crystal & symmetry & method & V/N [Å³ per atom] \\
\hline
monoclinic YAu$_{2}$InSe$_{5}$ & P2$_{1}$/m & r2SCAN+rVV10 & 26 \\
cubic Rb$_{2}$SnIrO$_{6}$ & Fm-3m & HSE & 13 \\